a regular Hf atom (as a self-trapping site) near the interface of La-doped HfO2/SiO2 on Si(001) (O-coordinated site (CN = 5) in a-HfO2, d = 0.7 Å from interface 2, the first SiO2/HfO2 junction) was studied in hybrid DFT (HSE06) (remark: one site in one model), where its net spin polarization N↑ − N↓ in charge state 0 equals 0.00 μB. Within hybrid DFT (HSE06), a Ga dangling bond (backed by three N) with Mg in place of the Ga near the interface of HfO2 on GaN(0001) (depth 0.7 Å in the GaN, Ga-polar (0001) face against HfO2, interface 1) (remark: one site in one model) is found to have a net spin polarization N↑ − N↓ in charge state 0 of 0.00 μB, a nearest-neighbor distance of the Mg atom, to N, charge state 0 of 1.988 Å and an IAO charge of the Mg atom, charge state 0 of 1.64 e. (V_N + F) near the interface of polar-oriented GaN with overlying Si3N4 (depth 3.9 Å in the GaN, Ga-polar (0001) face against Si3N4, interface 1) was studied in hybrid DFT (HSE06) (remark: one site in one model), where its net spin polarization N↑ − N↓ in charge state +2 equals 0.00 μB, its nearest-neighbor distance of the F atom, to Ga, charge state +2 equals 2.147 Å and its IAO charge of the F atom, charge state +2 equals -0.44 e. (V_S + H) near the interface of monolayer MoS2 with an overlying amorphous SiO2 film (within 1L MoS2, 1.5 Å away from interface no. 1) was studied in HSE06+D3(BJ) (remark: one site in one model), where its net spin polarization N↑ − N↓ in charge state -1 equals 2 μB, its nearest-neighbor distance of the H atom, to Mo, charge state -1 equals 2.033 Å, its IAO charge of the H atom, charge state -1 equals -0.20 e and its largest Hirshfeld atomic magnetic moment, on Mo, in charge state -1 equals 0.65 μB. Within hybrid DFT (HSE06), oxygen interstitial close to the amorphous ZrO2/amorphous Al2O3 interface (z = 4.9 Å into a-Al2O3 (z = 0 at interface 1), bonding neighbors: q = +2, 2 Al + 1 O, and q = -2, 4 Al) (remark: one site in one model) is found to have a net spin polarization N↑ − N↓ in charge state +2 of 0.00 μB, a shortest bond distance from the O atom, to a neighboring O, charge state +2 of 1.370 Å and an IAO charge of the O atom, charge state +2 of -0.37 e. Within hybrid DFT (HSE06), an O vacancy near the SiO2/4H-SiC(1-100) interface (5.5 Å from interface 1 in a-SiO2, coordinated by 2 Si) (remark: one site in one model) is found to have a net spin polarization N↑ − N↓ in charge state +1 of 1 μB, a minimum silicon–silicon separation across the vacancy in the +1 charge state of 3.85 Å and a largest Hirshfeld atomic magnetic moment, on Si, in charge state +1 of 0.66 μB. interstitial O near the Al2SiO5/GaN(0001) interface (1.3 Å into the GaN from interface 2, the N face, (000-1), of GaN against Al2SiO5, bonded to 4 Ga at charge +2, bonded to 3 Ga at charge -2) was studied in hybrid DFT (HSE06) (remark: one site in one model), where its net spin polarization N↑ − N↓ in charge state -1 equals 1 μB, its nearest-neighbor distance of the O atom, to Ga, charge state -1 equals 1.853 Å, its IAO charge of the O atom, charge state -1 equals -0.76 e and its largest Hirshfeld atomic magnetic moment, on N, in charge state -1 equals 0.63 μB. C on O's site with added H near the interface of amorphous Al2O3 on amorphous InGaZnO4 (2.8 Å into the amorphous InGaZnO4 from interface 1) was studied in hybrid DFT (HSE06) (remark: one site in one model; the passivant doesn't stay bonded at the defect), where its net spin polarization N↑ − N↓ in charge state +5 equals 0.00 μB. Within hybrid DFT (HSE06), interstitially incorporated O close to where the SiO2 film meets the Si(001) substrate in model 3 (2.4 Å inside a-SiO2 from interface 1, Si coordination number 2 (q = 0) and 2 (q = -2)) (remark: one site in one model; its depth differs with its charge) is found to have a net spin polarization N↑ − N↓ in charge state -2 of 0.00 μB, a nearest-neighbor distance of the O atom, to Si, charge state -2 of 1.661 Å and an IAO charge of the O atom, charge state -2 of -0.97 e. one Si atom on free-standing monolayer h-BN with a divacancy (at its deepest site) was studied in r2SCAN+rVV10 (remark: bonds of the sheet break open), where its magnetic moment from the integrated net spin density equals 0.00 μB. sodium interstitial close to the amorphous Al2O3/amorphous InGaZn4O7 interface (1.4 Å into the amorphous Al2O3 from interface 1, bonded to 6 O at charge +1) was studied in hybrid DFT (HSE06) (remark: one site in one model), where its net spin polarization N↑ − N↓ in charge state +1 equals 0.00 μB, its nearest-neighbor distance of the Na atom, to O, charge state +1 equals 2.047 Å and its IAO charge of the Na atom, charge state +1 equals 0.84 e. a single arsenic vacancy near the interface of fully strained In0.5Al0.5As on (001)-oriented In0.5Ga0.5As (at a depth of 3.7 Å in the In0.5Ga0.5As from interface 1, with 2 Ga + 2 In as nearest neighbors) was studied in hybrid DFT (HSE06) (remark: one site in one model), where its net spin polarization N↑ − N↓ in charge state +2 equals 1 μB, its minimum indium–indium separation across the vacancy in the +2 charge state equals 3.88 Å and its largest Hirshfeld atomic magnetic moment, on In, in charge state +2 equals 0.24 μB. an O vacancy near the interface of ZrO2/SiO2 on the Si(001) substrate (amorphous SiO2 at its second interface with ZrO2 (interface 3), 2.7 Å into the SiO2, site with 1 bonds to Si and 1 to Zr) was studied in hybrid DFT (HSE06) (remark: one site in one model), where its net spin polarization N↑ − N↓ in charge state 0 equals 0.00 μB and its shortest Si–Zr separation across the vacancy, charge state 0 equals 3.12 Å. Within hybrid DFT (HSE06), C on O's site with added H near the interface of amorphous Al2O3 on bixbyite In2O3(001) (2.5 Å into the bixbyite In2O3 from interface 1) (remark: one site in one model) is found to have a net spin polarization N↑ − N↓ in charge state -1 of 0.00 μB. an O vacancy near the interface of monoclinic-phase ZrO2(001) on an amorphous SiO2 layer (4.6 Å from interface 2 in a-SiO2, coordinated by 2 Si) was studied in hybrid DFT (HSE06) (remark: one site in one model), where its net spin polarization N↑ − N↓ in charge state +2 equals 0.00 μB and its minimum silicon–silicon separation across the vacancy in the +2 charge state equals 4.46 Å. the H interstitial near the Al2O3/4H-SiC(0001) interface (2.5 Å into the 4H-SiC from interface 2, the C face, (000-1), of 4H-SiC against Al2O3, bonded to 1 C + 1 Si at charge +1, bonded to 1 C at charge -1) was studied in hybrid DFT (HSE06) (remark: one site in one model), where its net spin polarization N↑ − N↓ in charge state -1 equals 0.00 μB, its nearest-neighbor distance of the H atom, to C, charge state -1 equals 1.085 Å and its IAO charge of the H atom, charge state -1 equals 0.16 e. V_O–N complex near the a-HfO2/a-SiO2 interface, model 2 (1.0 Å deep in a-HfO2, measured from interface 1) was studied in hybrid DFT (HSE06) (remark: one site in one model), where its net spin polarization N↑ − N↓ in charge state +2 equals 1 μB, its nearest-neighbor distance of the N atom, to O, charge state +2 equals 1.373 Å, its IAO charge of the N atom, charge state +2 equals -0.30 e and its largest Hirshfeld atomic magnetic moment, on N, in charge state +2 equals 0.69 μB. Within hybrid DFT (HSE06), near-interfacial V_In defect containing 2 added H atoms, a-HfO2 on a-In2O3 (3.0 Å deep in a-In2O3, measured from interface 1) (remark: one site in one model) is found to have a net spin polarization N↑ − N↓ in charge state +2 of 1 μB and a largest Hirshfeld atomic magnetic moment, on O, in charge state +2 of 0.61 μB. interstitial H near the interface of amorphous Al2O3 on ZnO(11-20) (within amorphous Al2O3, 1.9 Å off interface 1, attached to 1 O in charge state q = +1, to 1 Al in charge state q = -1) was studied in hybrid DFT (HSE06) (remark: one site in one model), where its net spin polarization N↑ − N↓ in charge state 0 equals 1 μB, its IAO charge of the H atom, charge state 0 equals 0.01 e and its largest Hirshfeld atomic magnetic moment, on H, in charge state 0 equals 0.41 μB. Within hybrid DFT (HSE06), a V_N–H complex near the Si(001)/Si3N4 interface (3.7 Å deep in a-Si3N4, measured from interface 1) (remark: one site in one model; the passivant doesn't stay bonded at the defect; its depth differs with its charge) is found to have a net spin polarization N↑ − N↓ in charge state +1 of 1 μB, a nearest-neighbor distance of the H atom, to N, charge state +1 of 1.023 Å, an IAO charge of the H atom, charge state +1 of 0.32 e and a largest Hirshfeld atomic magnetic moment, on Si, in charge state +1 of 0.27 μB. the F_S substitution with a neighbouring V_S on the far side of free-standing 1L 2H-WS2 was studied in hybrid DFT (HSE06) (remark: the same atoms are lower as another defect; such sites, shapes and spins missed their lab check), where its M_tot (spin only, q = +1) equals 0.0 μB, its shortest F–W bond length, charge state +1 equals 2.18 Å, its atomic charge of F by Bader partitioning, total charge +1 equals -0.72 e, its M_tot (spin only, q = 0) equals 1 μB, its shortest F–W bond length, charge state 0 equals 2.17 Å and its atomic charge of F by Bader partitioning, total charge 0 equals -0.73 e. Within hybrid DFT (HSE06), an O vacancy with 2 N in place of 2 O beside it near the interface of Al2O3 on Si(001) (0.2 Å from the upper (001) face of Si, interface 1, into amorphous Al2O3) (remark: one site in one model; its rebonding leaves an atom further out short of a bond) is found to have a net spin polarization N↑ − N↓ in charge state +1 of 1 μB and a largest Hirshfeld atomic magnetic moment, on Si, in charge state +1 of 0.50 μB. Within hybrid DFT (HSE06), an O vacancy next to 2 substitutional N on 2 neighboring O sites, near the interface of amorphous La2O3 on amorphous SiO2 (1.8 Å deep in a-La2O3, measured from interface 1) (remark: one site in one model; involves a charge at which two N have bonded as N2 or its anion; the defect moves or rebonds away from this site) is found to have a net spin polarization N↑ − N↓ in charge state +5 of 1 μB and a largest Hirshfeld atomic magnetic moment, on N, in charge state +5 of 0.39 μB. an O vacancy with added 2 H near the interface of SiO2 on relaxed Si0.5Ge0.5(001) (0.0 Å deep in a-SiO2, measured from interface 1) was studied in hybrid DFT (HSE06) (remark: one site in one model), where its net spin polarization N↑ − N↓ in charge state 0 equals 0.00 μB.